We ran r2SCAN+U and HSE06 on KMnGa2(PO4)3·2H2O [C2/c] and found that its ion-clamped dielectric constant is 2.50, its ionic part of the relative permittivity is 6.04, its refr. index is 1.58, its birefringence is 0.020, its sub-gap reflectivity R is 0.051 and its electronic dipole polarizability is 23.1 Å³ per formula unit.
We ran r2SCAN on Hf2Ge [I4/mcm, #140] and found that its ωp is 3.8 eV, its rms Fermi velocity is 0.50 ×10⁶ m/s, its electronic density of states N(EF) for both spin directions is 0.42 per eV per atom, its EPC constant λ is 0.31, its transport electron-phonon coupling constant is 0.33 and its energy below which phonons contribute 50% of the transport coupling constant λtr is 14 meV.
We ran r2SCAN+SOC on electron transport in wurtzite ZnO [P63mc, #186] and found that its thermopower at 300 K for a doping level of 1e+18 cm⁻³ is -286 uV/K, its thermopower at 300 K for a doping level of 1e+19 cm⁻³ is -116 uV/K and its thermopower at 300 K for a doping level of 1e+20 cm⁻³ is -32 uV/K.
When electron transport in Bi3ScSe6 [P21/m, #11] is calculated with HSE06+SOC, the thermopower at 300 K for a doping level of 1e+18 cm⁻³ is -459 uV/K, the thermopower at 300 K for a doping level of 1e+19 cm⁻³ is -272 uV/K, the thermopower at 300 K for a doping level of 1e+20 cm⁻³ is -116 uV/K and the thermopower at 300 K for a doping level of 1e+21 cm⁻³ is 1 uV/K.
We ran PBEsol+U on AgBiFe2O6(O2) [P1] and found that its static dielectric constant is 37.7.
When hole carriers in Rb5SiO4(OH) [C2/m, #12] is calculated with r2SCAN+SOC (remark: The holes are so heavy that they may hop rather than move in bands, which the calculation assumes), the thermopower at 600 K for a doping level of 1e+18 cm⁻³ is 816 uV/K, the thermopower at 600 K for a doping level of 1e+19 cm⁻³ is 618 uV/K, the thermopower at 600 K for a doping level of 1e+20 cm⁻³ is 420 uV/K and the thermopower at 600 K for a doping level of 1e+21 cm⁻³ is 220 uV/K.
When Rb3AsSe4 [Pnma] is calculated with r2SCAN+rVV10, the highest phonon frequency ω_max is 305 cm-1, the frequency of the highest longitudinal optical (LO) mode at the Γ point is 305 cm-1, the DOS-weighted average phonon frequency ωav is 112 cm-1, the first-moment Debye temperature is 214 K, the width of the largest phonon bandgap is 72 cm-1 and the ZPE is 20.8 meV per atom.
We ran r2SCAN+SOC on BaCuScTeSe2 [Cmcm, #63] (remark: The undoped crystal's own electrons and holes change the coefficient by 10 μV/K or more up to 10¹⁸ per cm³ at 600 K and up to 10¹⁹ at 900 K, and the second set's often at heavier doping and lower temperature too. Those values hang on the gap, and on giving electrons and holes the same relaxation time. r2SCAN usually makes a gap too narrow. HSE06 gives these bands a gap of 0.93 eV) and found that its Seebeck coefficient S (undoped, DOS scattering, 300 K) is 558 uV/K, its Seebeck coefficient S (undoped, DOS scattering, 600 K) is 250 uV/K and its Seebeck coefficient S (undoped, DOS scattering, 900 K) is 155 uV/K.
When hole carriers in BaMg2Ti2O7 [Imm2, #44] is calculated with HSE06+SOC, the thermopower at 900 K for a doping level of 1e+18 cm⁻³ is 758 uV/K, the thermopower at 900 K for a doping level of 1e+19 cm⁻³ is 560 uV/K, the thermopower at 900 K for a doping level of 1e+20 cm⁻³ is 362 uV/K and the thermopower at 900 K for a doping level of 1e+21 cm⁻³ is 166 uV/K.
We ran HSE06+SOC on SrCa3Ge2 [Pmc21, #26] and found that its Seebeck coefficient S (undoped, DOS scattering, 600 K) is -586 uV/K and its Seebeck coefficient S (undoped, DOS scattering, 900 K) is -400 uV/K.
We ran r2SCAN on Heusler Au2ZrIn and found that its average frequency weighted by the Au partial VDOS is 66 cm-1, its average frequency weighted by the Zr partial VDOS is 137 cm-1 and its average frequency weighted by the In partial VDOS is 112 cm-1.
When Cr4GeSe8 [F-43m] (at 600 K) is calculated with r2SCAN, the heat-carrier mean free path (median) is 59 nm, the median vg of heat-carrying phonons is 2.1 km s⁻¹ and the median τph (heat carriers) is 24 ps.
We ran HSE06 on Ca4Ti3SnSi4O20 [P-1, #2] and found that its ion-clamped dielectric constant is 3.58, its refr. index is 1.89, its birefringence is 0.119, its sub-gap reflectivity R is 0.095 and its electronic dipole polarizability is 41.3 Å³ per formula unit.
We ran r2SCAN on SrCaO2 [I41/amd, #141] and found that its minimum Ca–O interatomic distance is 2.38 angstrom and its minimum Sr–O interatomic distance is 2.50 angstrom.
We ran r2SCAN on D022 NbPd3 [I4/mmm, #139] and found that its pressure shift rate of the highest-frequency vibrational mode is 2.1 cm-1/GPa, its mode gamma of the highest-energy phonon is 2.18, its smallest Gruneisen parameter of phonon modes at 50 cm-1 and above is 2.18 and its bulk modulus B is 217 GPa.
When holes in stannite CuZn2GaSe4 [I-42m] is calculated with HSE06+SOC, the thermopower at 300 K for a doping level of 1e+18 cm⁻³ is 483 uV/K, the thermopower at 300 K for a doping level of 1e+19 cm⁻³ is 294 uV/K, the thermopower at 300 K for a doping level of 1e+20 cm⁻³ is 139 uV/K and the thermopower at 300 K for a doping level of 1e+21 cm⁻³ is 55 uV/K.
We ran r2SCAN on LaBi3Ti3O12 [Pc, #7] and found that its strongest IR peak position is 245 cm-1, its integrated molar absorption coefficient of the strongest IR band is 2674 km/mol, its infrared intensity sum is 30227 km/mol and its maximum polar-mode LO frequency ωLO is 859 cm-1.
We ran r2SCAN on chalcopyrite CuAlSe2 (remark: without LO-TO splitting) and found that its ω_max(Γ) is 367 cm-1.
When B2CS [I-42d, #122] is calculated with r2SCAN, the maximum polar-mode LO frequency ωLO is 1064 cm-1.
When LaYIn2Se4 [P2/m] is calculated with r2SCAN+rVV10 and r2SCAN, the average ħω_LO is 18 meV.
When hole carriers in Sc2HfS5 [Cmcm, #63] is calculated with r2SCAN+SOC, the thermopower at 600 K for a doping level of 1e+18 cm⁻³ is 567 uV/K, the thermopower at 600 K for a doping level of 1e+19 cm⁻³ is 370 uV/K, the thermopower at 600 K for a doping level of 1e+20 cm⁻³ is 185 uV/K and the thermopower at 600 K for a doping level of 1e+21 cm⁻³ is 63 uV/K.
We ran r2SCAN+rVV10 on chalcopyrite InGaAs2 and found that its percent expansion of the a axis for 1% volume expansion is 0.33 and its Δc/c0 in percent at a ΔV/V0 of 1% is 0.34.
We ran r2SCAN+SOC on hole carriers in Ba(AsF6)2 [P1, #1] (remark: The holes are so heavy that they may hop rather than move in bands, which the calculation assumes) and found that its thermopower at 900 K for a doping level of 1e+18 cm⁻³ is 901 uV/K, its thermopower at 900 K for a doping level of 1e+19 cm⁻³ is 703 uV/K, its thermopower at 900 K for a doping level of 1e+20 cm⁻³ is 504 uV/K and its thermopower at 900 K for a doping level of 1e+21 cm⁻³ is 306 uV/K.
We ran r2SCAN+U on Sr2FeAl3O8 [P21, #4] and found that its heat capacity per unit mass at constant volume and 298 K is 0.571 J/(g K).